CdC2N2Se2 (space group C2/c)
functional: DFT-PBEsol
remark: without LO-TO splitting
top optical phonon: 2032 cm⁻¹

cesium lithium bismuth bromide (CsLi2BiBr6) (space group R-3)
functional: SevenNet-0 (machine-learned potential)
remark: without LO-TO splitting
top optical phonon: 199 cm⁻¹